Simulation summary

1. beta-Ga2O3 (C2/m), Li on Ga's site next to a vacancy of O, on the O site with 3 Ga neighbours at a mean 1.91 Å and the Ga site with 6 O neighbours at a mean 2.00 Å, net spin 1 μB at charge -1 and 0 μB at charge -2, in a metastable form at charge -2: r2SCAN (remark: one charge is never the lowest (negative U); such energies were too low in their lab check) vertical defect-to-conduction-band transition energy, initial charge -2 2.05 eV
2. hexagonal gallium nitride, F_i–P_N pair, M_tot = 0 μ_B at q = +3, M_tot = 1 μ_B at q = +2, metastable state at q = +2: r2SCAN (remark: it has rearranged away from the named sites; one charge is never the lowest (negative U); such energies were too low in their lab check) vertical defect-to-conduction-band transition energy, initial charge +2 1.68 eV, vertical PL energy, valence band hole captured by the defect at q = +2 0.68 eV
3. 3C-silicon carbide (F-43m), Au_Si center, total magnetic moment 2 μB for q = -1 and 1 μB for q = -2: HSE06 (remark: the spin is unsure; such energies were too low in their lab check) vertical defect-to-conduction-band transition energy, initial charge -2 0.32 eV, vertical PL energy, valence band hole captured by the defect at q = -2 1.91 eV
4. B1 magnesium oxide, Ga_Mg center, total magnetic moment 1 μB for q = 0 and 0 μB for q = -1: HSE06 (remark: one charge is never the lowest (negative U); such energies were too low in their lab check) vertical defect-to-conduction-band transition energy, initial charge -1 2.53 eV, vertical PL energy, valence band hole captured by the defect at q = -1 4.01 eV
5. diamond cubic silicon (Fd-3m), C_i–Zn_Si pair, M_tot = 1 μ_B at q = -1, M_tot = 0 μ_B at q = -2, metastable state at q = -1: r2SCAN (remark: the same atoms are lower as another defect; such energies were too low in their lab check) vertical defect-to-conduction-band transition energy, initial charge -2 0.08 eV, vertical PL energy, valence band hole captured by the defect at q = -2 0.69 eV
6. monoclinic hafnium oxide, Si_Hf–Nb_Hf pair, total magnetic moment 1 μB for q = +2 and 0 μB for q = +1: HISS (remark: the same atoms are lower as another defect; the host also self-traps holes; such values missed their lab check) vertical absorption energy for exciting a valence band electron to the defect at charge +2 2.46 eV
7. alpha-Al2O3 (R-3c), Si on Al's site next to interstitial H, net spin 1 μB at charge -1 and 0 μB at charge -2, in a metastable form at charge -1: HSE06 (remark: it has rearranged away from the named sites; such energies were too low in their lab check) vertical defect-to-conduction-band transition energy, initial charge -2 3.83 eV, vertical PL energy, valence band hole captured by the defect at q = -2 4.28 eV
8. tetragonal strontium titanate, Mo_Ti center, total magnetic moment 2 μB for q = 0 and 3 μB for q = -1: DD-r2SCAN (remark: depends on the cell's size; may include a distortion of the host itself; such values missed their lab check) vertical defect-to-conduction-band transition energy, initial charge -1 1.48 eV, vertical PL energy, valence band hole captured by the defect at q = -1 2.27 eV